Calculated properties

When LuTaS4 [C2/c] (+1% uniaxial strain along [001]) is calculated with r2SCAN meta-GGA, the lowest optical phonon at the zone centre (negative if imaginary) is 69.93 cm⁻¹. We ran DFT (PBEsol) on MgHg2Te3 [I-4m2] (remark: doubtful: two programs disagree under PBEsol) and found that its mean lattice thermal conductivity at 300 K is 1.109 W/(m K), its lattice thermal conductivity across the c axis at 300 K is 1.262 W/(m K), its lattice thermal conductivity along the c axis at 300 K is 0.804 W/(m K) and its mean lattice thermal conductivity at 300 K with a single isotope of each element is 1.117 W/(m K). We ran HSE06 hybrid DFT on samarium nickel phosphide (SmNi₂P₂) [Fmmm] and found that its net magnetic moment is 0.00 μB/atom. When YAuAl2 [Cmcm] is calculated with SevenNet-l3i5 (machine-learned potential), the bulk modulus is 95 GPa.